formula  case  method  remark  E_seg at the most stable site vs. the same site type in bulk CuAl2 (negative if bound) [eV]
Ni occupying the Al site at the (211) twin boundary in θ-CuAl2  1.36 solutes per nm² of boundary  RPBE  not checked against measurements; may include another fault beside the boundary  -0.71